DFT results

Nb4W3Mn (#123) | DFT (r2SCAN) | plasma frequency: 5.35 eV | rms Fermi velocity: 5.25 ×10⁵ m/s | resistivity times mean free path: 10.1 ×10⁻¹⁶ Ω m² | lowest plasma frequency: 3.58 eV | highest plasma frequency: 6.04 eV | resistivity times mean free path along best axis: 8.01 ×10⁻¹⁶ Ω m²
ZrSiAs (#62) | DFT (r2SCAN) | plasma frequency: 3.41 eV | rms Fermi velocity: 4.26 ×10⁵ m/s | resistivity times mean free path: 19.0 ×10⁻¹⁶ Ω m² | lowest plasma frequency: 2.44 eV | highest plasma frequency: 4.02 eV | resistivity times mean free path along best axis: 12.6 ×10⁻¹⁶ Ω m²